Simulation summary

* CsKReF6 in P-31c: r²SCAN distance to the next valence band of its spin 0.00 eV
* GaPTeS3 in P1: r2SCAN+rVV10 shifted to the HSE06 gap theoretical onset above band gap 0.67 eV, onset of direct absorption at 10 per μm 3.42 eV, direct absorption at 589 nm 0.00 per μm, efficiency of an ideal solar cell 0.5 μm thick by direct absorption 5.7 %
* HfZrPd4Al2 in P-6m2: r²SCAN theoretical band gap 0.00 eV
* Ba3Zn6Si4TeO20 in C2/m: r²SCAN mean Bader charge (Ba) 1.67 e, mean Bader charge (Zn) 1.36 e, mean Bader charge (Si) 3.30 e, mean Bader charge (Te) 3.44 e, mean Bader charge (O) -1.49 e